When the (112) surface of CaPdF4 (I4/mcm) (F termination above 2 F, from the bulk band edges) is calculated with r2SCAN, the ionization potential is 7.20 eV.

We ran HSE06 on the (0001) surface of WSe2 (P63mc) (ending in Se over W, Se and Se, from the bulk band edges) and found that its ionization potential is 5.26 eV. In experiments on WSe2 (P63/mmc), the ionisation energy is 5.3 eV ((0001) face, photoemission).

We ran HSE06 on the (11-1) surface of LuYO3 (C2) (O termination above YO, O and 2 Y, from the bulk band edges) and found that its ionization potential is 5.89 eV.

When the (0001) surface of CoMoF6 (R-3) (Co termination above 3 F, from the bulk band edges) is calculated with HSE06, the ionization potential is 8.81 eV.

We ran r2SCAN on the (001) surface of NiScON (P4/mmm) (NiO termination above ScN, from the bulk band edges) and found that its ionization potential is 4.17 eV.

When the (100) surface of Mg2TiO2(BO3) (Pbam) (ending in half a plane of Mg over 2 O, O, 2 O, B, Ti, Ti, B, 2 O, O, 2 O, 4 Mg and 2 O, from the bulk band edges) is calculated with HSE06, the ionization potential is 4.16 eV.

We ran HSE06 on the (110) surface of MgHg2Te3 (Cmc2_1) (MgHgTe2 termination above Hg2Te2, from the bulk band edges) and found that its ionization potential is 5.51 eV.

When the (10-11) surface of Ba4RhO6 (R-3c) (half a plane of Ba termination above O, from the bulk band edges) is calculated with HSE06 (remark: The ionisation energy lies outside the usual range, so it may be wrong), the ionization potential is 2.47 eV.

We ran r²SCAN+rVV10 on the (001) surface of PbCl2-type BaBrCl (Pnma) (Cl termination above Ba, from the bulk band edges) and found that its ionization potential is 6.45 eV.

We ran r2SCAN on the (10-10) surface of calciotantite (CaTa4O11) (2 O termination above 2 O and 2 Ta, from the bulk band edges) and found that its ionization potential is 7.16 eV.

We ran HSE06 on the (001) surface of Sr5Mo2N7 (P-1) (Mo termination above N, from the bulk band edges) and found that its ionization potential is 4.00 eV.

When the (001) surface of Mg2OSe (Pmmn) (MgSe termination above O, from the bulk band edges) is calculated with HSE06, the ionization potential is 5.84 eV.